DFT results

According to r²SCAN, the (001) surface plane of In6LaNi3 (Pmmn) (La termination above 2 In) has a work function φ of 2.75 eV.
According to HSE06, Ga on Al's site next to Zn on Al's site in α-Al2O3 (R-3c) has a total magnetic moment in charge state +1 of 2 Bohr magnetons, a total magnetic moment in charge state 0 of 1 Bohr magnetons and a total magnetic moment in charge state -1 of 0 Bohr magnetons.